* TiCo2Al in P4/mmm, (110) surface, 8.3 Å film: DFT (PBEsol) calculated E$_{gap}$ 0.00 eV
* MgZnO$_{2}$ (magnesium zinc oxide) in P3m1, no. 156, Ni-on-Zn substitution, 1 in 9: DFT (PBEsol) total spin magnetic moment of the cell 2.018 Bohr magnetons, maximum atom-resolved spin moment 1.522 Bohr magnetons